Calculated properties

r²SCAN predicts that TaMn2B4 in Immm has a percent change of axes for 1 percent of volume (a) of 0.28, a percent change of axes for 1 percent of volume (b) of 0.38 and a percent change of axes for 1 percent of volume (c) of 0.34.

r²SCAN gives monoclinic InP3O9 (indium metaphosphate) in Cc, #9 (remark: signs depend on the cell's orientation) a piezoelectric strain coefficient (d31) of 1.1 pC/N, a piezoelectric strain coefficient (d32) of -2.2 pC/N, a piezoelectric strain coefficient (d33) of 3.5 pC/N and a piezoelectric strain coefficient (d35) of 4.7 pC/N.

r²SCAN gives orthorhombic TiGe in Pnma, #62 a highest phonon energy of 38 meV.

r²SCAN gives tetragonal Li3AuO3 in P42/mnm, #136 (at 300 K) a lattice thermal conductivity (a) of 7.1 W/(m K), a lattice thermal conductivity (b) of 7.1 W/(m K) and a lattice thermal conductivity (c) of 5.2 W/(m K).

r2SCAN with spin–orbit coupling gives hole transport in monoclinic Cu2ZnSnTe2Se2 in C2, #5 (remark: The undoped crystal's own electrons and holes change the coefficient by 10 μV/K or more up to 10¹⁹ per cm³ at 300 K, up to 10²⁰ at 600 K and up to 10²⁰ at 900 K, and the second set's often at heavier doping and lower temperature too. Those values, of which some even have their sign reversed, hang on the gap, and on giving electrons and holes the same relaxation time. r2SCAN usually makes a gap too narrow. HSE06 gives these bands a gap of 0.50 eV) a Seebeck coefficient at 900 K (doping 1e+18 per cm³) of -48 μV/K, a Seebeck coefficient at 900 K (doping 1e+19 per cm³) of -32 μV/K, a Seebeck coefficient at 900 K (doping 1e+20 per cm³) of 113 μV/K and a Seebeck coefficient at 900 K (doping 1e+21 per cm³) of 128 μV/K.

r2SCAN with spin–orbit coupling predicts that tetragonal K5Te3 in I4/m, #87 (remark: The undoped crystal's own electrons and holes change the coefficient by 10 μV/K or more up to 10¹⁹ per cm³ at 300 K, up to 10²¹ at 600 K and up to 10²¹ at 900 K, and the second set's often at heavier doping and lower temperature too. Those values, of which some even have their sign reversed, hang on the gap, and on giving electrons and holes the same relaxation time. r2SCAN usually makes a gap too narrow. HSE06 gives these bands a gap of 0.75 eV; The holes are so heavy that they may hop rather than move in bands, which the calculation assumes) has a undoped conductivity over relaxation time (a, 300 K) of 0.0012 ×10¹⁸ per Ω m s, a undoped conductivity over relaxation time (a, 600 K) of 0.029 ×10¹⁸ per Ω m s, a undoped conductivity over relaxation time (a, 900 K) of 0.079 ×10¹⁸ per Ω m s, a undoped conductivity over relaxation time (c, 300 K) of 0.18 ×10¹⁸ per Ω m s, a undoped conductivity over relaxation time (c, 600 K) of 7.1 ×10¹⁸ per Ω m s and a undoped conductivity over relaxation time (c, 900 K) of 25 ×10¹⁸ per Ω m s.

r2SCAN+U predicts that triclinic Na3CoO3 in P-1, #2 has a net moment of 0.00 μB/atom.

r2SCAN with spin–orbit coupling predicts that electrons in coesite (SiO2) in C2/c has a highest power factor over relaxation time (300 K) of 2.9 ×10¹⁰ W/(m K² s), a highest power factor over relaxation time (600 K) of 8.1 ×10¹⁰ W/(m K² s) and a highest power factor over relaxation time (900 K) of 14 ×10¹⁰ W/(m K² s).

HSE06 with spin–orbit coupling predicts that conduction-band electrons in tetragonal La5GaSe8 in I-4, #82 has a Seebeck coefficient at 900 K (doping 1e+18 per cm³) of -634 μV/K, a Seebeck coefficient at 900 K (doping 1e+19 per cm³) of -438 μV/K, a Seebeck coefficient at 900 K (doping 1e+20 per cm³) of -257 μV/K and a Seebeck coefficient at 900 K (doping 1e+21 per cm³) of -143 μV/K.

r²SCAN predicts that cubic indium nitride (at 600 K) has a median free path (heat carriers) of 96 nm, a median speed (heat carriers) of 3.1 km/s and a median lifetime (heat carriers) of 25 ps.

r²SCAN predicts that trigonal Ba6PtTi5O18 in P3m1, #156 (at 600 K) has a frequency below which heat is carried (50%) of 57 cm-1 and a frequency below which heat is carried (90%) of 209 cm-1.

r²SCAN predicts that trigonal SrMg2FeH8 in P-3m1, #164 (remark: without LO-TO splitting) has a top optical phonon of 1892 cm-1.

r²SCAN gives CuGa2AsS2 in I-4m2 (at 600 K) a lattice thermal conductivity within one 100 nm grain (a) of 3.0 W/(m K), a lattice thermal conductivity within one 100 nm grain (b) of 3.0 W/(m K) and a lattice thermal conductivity within one 100 nm grain (c) of 1.6 W/(m K).

PBEsol predicts that tetragonal EuNi2Si2 in I4/mmm, #139 has a current weighted mean free path at 300 K of 5.6 nm and a size of the currents spin polarisation of 0.0 %.

r2SCAN+rVV10 and PBEsol+U gives rhombohedral MnPSe3 (manganese phosphorus triselenide) in R-3, #148 a highest polar longitudinal frequency of 451 cm-1.

r2SCAN with spin–orbit coupling predicts that hole transport in orthorhombic Ge4TeSe3 in Pmn21, #31 (remark: The undoped crystal's own electrons and holes change the coefficient by 10 μV/K or more up to 10¹⁸ per cm³ at 600 K and up to 10¹⁹ at 900 K, and the second set's often at heavier doping and lower temperature too. Those values hang on the gap, and on giving electrons and holes the same relaxation time. r2SCAN usually makes a gap too narrow. HSE06 gives these bands a gap of 0.81 eV) has a Seebeck coefficient at 600 K (doping 1e+18 per cm³) of 590 μV/K, a Seebeck coefficient at 600 K (doping 1e+19 per cm³) of 412 μV/K, a Seebeck coefficient at 600 K (doping 1e+20 per cm³) of 230 μV/K and a Seebeck coefficient at 600 K (doping 1e+21 per cm³) of 94 μV/K.

HSE06 gives hexagonal Ba3Sr4(BO3)3F5 in P63mc, #186 an electronic permittivity of 2.76, a refractive index of 1.66, a birefringence of 0.029, a reflectance below the gap of 0.062 and an electronic polarisability of 31.0 Å³ per formula unit.

r²SCAN gives NbCoSn half-Heusler a largest shear thickness coupling k2 of 10.0 %, a largest clamped film e31f of 2.02 C/m² and a largest harvesting figure of 12.9 GPa.

r2SCAN+U gives Ca3FeRhO6 in R-3c (at 300 K) a frequency below which heat is carried in 100 nm grains (50%) of 100 cm-1 and a frequency below which heat is carried in 100 nm grains (90%) of 286 cm-1.

r²SCAN predicts that SrAs2O6 in P63/mcm (at 300 K) has a median speed (heat carriers along the worst direction) of 2.4 km/s and a median lifetime (heat carriers along the worst direction) of 19 ps.

r2SCAN with spin–orbit coupling predicts that hole transport in spinel Y2ZnS4 (remark: The undoped crystal's own electrons and holes change the coefficient by 10 μV/K or more up to 10¹⁸ per cm³ at 900 K, and the second set's often at heavier doping and lower temperature too. Those values hang on the gap, and on giving electrons and holes the same relaxation time. r2SCAN usually makes a gap too narrow. HSE06 gives these bands a gap of 1.61 eV) has a highest power factor over relaxation time (with a coefficient of at least 100 microvolt per K, 300 K) of 11 ×10¹⁰ W/(m K² s).

r²SCAN predicts that triclinic Zr7O11N2 in P1, #1 (remark: signs depend on the cell's orientation) has a Pockels coefficient (r12) of -0.64 pm/V, a Pockels coefficient (r52) of -0.64 pm/V, a Pockels coefficient (r63) of -0.60 pm/V, a Pockels coefficient (r21) of -0.38 pm/V, a Pockels coefficient (r53) of -0.38 pm/V and a Pockels coefficient (r41) of -0.34 pm/V.

r²SCAN predicts that tetragonal zirconium tetrafluoride (at 300 K) has a cubic forces at classical thermal displacements percent of harmonic of 15, a four phonon percent of heat carrying phonons scattering of 6 and a tunnelling percent of conductivity of 17.

r²SCAN gives trigonal CaIr2P2 in P3221, #154 (at 300 K) a frequency below which heat is carried (50%) of 47 cm-1 and a frequency below which heat is carried (90%) of 104 cm-1.